r2SCAN run on Al5O8 (space group P63mc) (remark: may be too low, without LO-TO splitting) finished: highest phonon frequency = 854 cm-1
r2SCAN run on BaBiAlO4 (space group P21/m) finished: highest phonon frequency = 827 cm-1, highest longitudinal phonon frequency at gamma = 827 cm-1, mean phonon frequency = 327 cm-1, Debye temperature of the mean phonon frequency = 626 K, widest phonon gap = 106 cm-1, zero point energy = 60.7 meV/atom
r2SCAN+rVV10 run on Cs2AgSbCl6 double perovskite (space group Fm-3m) finished: highest phonon frequency = 279 cm-1, mean phonon frequency = 103 cm-1, Debye temperature of the mean phonon frequency = 197 K, widest phonon gap = 19 cm-1, zero point energy = 19.1 meV/atom, isochoric specific heat at 298 K = 0.342 J/(g K)
r2SCAN+rVV10 run on AuSeO3 (space group P-1) finished: highest phonon frequency = 836 cm-1, highest longitudinal phonon frequency at gamma = 836 cm-1, mean phonon frequency = 350 cm-1, Debye temperature of the mean phonon frequency = 671 K, widest phonon gap = 95 cm-1, zero point energy = 65.0 meV/atom
r2SCAN run on ZnBeS2 (space group Pna2_1) finished: highest phonon frequency = 605 cm-1, highest longitudinal phonon frequency at gamma = 605 cm-1, mean phonon frequency = 304 cm-1, Debye temperature of the mean phonon frequency = 584 K, widest phonon gap = 131 cm-1, zero point energy = 56.6 meV/atom
r2SCAN+U run on Ba3CaFe2O9 (space group P6_3/mmc) finished: highest phonon frequency = 755 cm-1, mean phonon frequency = 315 cm-1, Debye temperature of the mean phonon frequency = 604 K, widest phonon gap = 53 cm-1, zero point energy = 58.6 meV/atom, isochoric specific heat at 298 K = 0.424 J/(g K)
r2SCAN run on Sr4Ta2O9 (space group P-3c1) finished: highest phonon frequency = 758 cm-1, mean phonon frequency = 311 cm-1, Debye temperature of the mean phonon frequency = 598 K, widest phonon gap = 14 cm-1, zero point energy = 57.9 meV/atom, isochoric specific heat at 298 K = 0.352 J/(g K)
r2SCAN+rVV10 run on YSbSe3 (space group P2_1/m) finished: highest phonon frequency = 230 cm-1, highest longitudinal phonon frequency at gamma = 230 cm-1, mean phonon frequency = 127 cm-1, Debye temperature of the mean phonon frequency = 244 K, widest phonon gap = 0 cm-1, zero point energy = 23.7 meV/atom